Task: estimate the r²SCAN+rVV10 result for Ba2BiCa2OP [I4mm, #107].
Answer: elastic constant (C11) 93.0 GPa, elastic constant (C12) 34.2 GPa, elastic constant (C13) 23.0 GPa, elastic constant (C33) 76.8 GPa, elastic constant (C44) 22.5 GPa and elastic constant (C66) 53.8 GPa

Task: estimate the r²SCAN+rVV10 result for Rb5NaO2Se [P4/mmm].
Answer: distance to the next valence band 0.00 eV

Task: estimate the r²SCAN result for FeMn2Ti [F-43m, #216].
Answer: nearest neighbours (Mn–Mn) 2.57 Å, nearest neighbours (Ti–Fe) 2.57 Å and nearest neighbours (Ti–Mn) 2.57 Å

Task: estimate the r²SCAN+U result for CsF6Ni2 [Fd-3m, #227].
Answer: permittivity at 633 nm (ε1) 1.3 and permittivity at 633 nm (ε2) 0.34

Task: estimate the r²SCAN result for half-Heusler AuSnY.
Answer: nearest neighbours (Au–Sn) 2.90 Å and nearest neighbours (Y–Au) 2.90 Å

Q: What does r²SCAN give for Au4In2La [I4/mmm, #139]?
A: The plasma frequency is 4.54 eV, the rms Fermi velocity is 7.46 ×10⁵ m/s, the resistivity times mean free path is 18.6 ×10⁻¹⁶ Ω m², the lowest plasma frequency is 4.34 eV, the highest plasma frequency is 4.64 eV and the resistivity times mean free path along best axis is 17.4 ×10⁻¹⁶ Ω m².

Q: What does r²SCAN+U give for NiO8V3 [P1, #1]?
A: The mean spins with what they induce (Ni) is 2 μB.

Task: estimate the r²SCAN result for CaAl12O19 [P63mc].
Answer: mean Bader charge (Ca) 1.65 e, mean Bader charge (Al) 2.58 e and mean Bader charge (O) -1.72 e

Task: estimate the r²SCAN result for La5Tl3 [I4/mcm].
Answer: electrons per atom (filled shells, Tl 6p) 2.2 and band centre from the Fermi level (filled shells, Tl 6p) -1.16 eV

Task: estimate the r²SCAN+U result for langasite-type Fe3NbO14Si2Sr3.
Answer: bulk over shear modulus 2.68, longitudinal sound speed 5.77 km/s, transverse sound speed 2.88 km/s, mean sound speed 3.23 km/s, Debye temperature 405 K and minimum lattice thermal conductivity 1.1 W/(m K)

Q: What does r²SCAN give for Au3MgSr2Zn4 [P-4m2, #115]?
A: The absorption of a small sphere in water (400 to 700 nm) is 26 μm²/μm³ and the absorption of a small sphere in water (700 to 1350 nm) is 4.2 μm²/μm³.

Task: estimate the r²SCAN result for Ge3PdSc2 [Cm, #8].
Answer: mean Bader charge (Sc) 1.52 e, mean Bader charge (Pd) -1.00 e and mean Bader charge (Ge) -0.68 e